DFT results

[r²SCAN] (10-14) Ni4ZnGa6Ge2 surface [#166], no spin: WF = 4.4 eV
[r²SCAN] Zr3Os3SiP2 [P-62m], (20-21) surface: WF = 4.1 eV